First-principles data

| Compound | Space group | Functional | Remark | Result |
|---|---|---|---|---|
| Ba3ZnO4 | R-3c | HSE06 hybrid DFT | - | calculated least direct gap 3.54 eV |
| Ag2W2O7 | P-1 | HSE06 hybrid DFT | - | calculated least direct gap 3.77 eV; density 7.05 g/cm³; energy above competing phases -12 meV/atom |
| Mg2SeS | Pna21 | HSE06 hybrid DFT | - | calculated least direct gap 4.00 eV; calculated band gap with spin-orbit coupling 3.94 eV; density 2.71 g/cm³; energy above competing phases 10 meV/atom |
| In3AlO6 | R-3 | HSE06 hybrid DFT | - | calculated least direct gap 3.49 eV |
| TbTiO3F | P21/c | HSEsol | 4f levels left out | calculated least direct gap 5.06 eV |
| InSiS3 | R-3 | HSE06 hybrid DFT | - | calculated least direct gap 2.86 eV; calculated band gap with spin-orbit coupling 2.26 eV |
| K4MnO4 | P-1 | HSE06 hybrid DFT | - | calculated least direct gap 2.67 eV |
| Li2(OH)I | Pnma | HSE06 hybrid DFT | - | calculated least direct gap 5.57 eV |